Calculated properties

When Y on Hf's site next to Zr on Hf's site in HfO2 (Pca21) (charge 0, spin 1/2, about C1 symmetry, nucleus: Hf with 7 O at 2.03 to 2.25 Å, 2.25 Å from the atom with the most spin) is calculated with HSE06 (remark: the electron may be partly the host's own; the isotropic part lacks core polarization), the isotropic ¹⁷⁷Hf hyperfine coupling a is -9.23 MHz and the axial ¹⁷⁷Hf hyperfine coupling b (A∥ = a + 2b) is 0.29 MHz.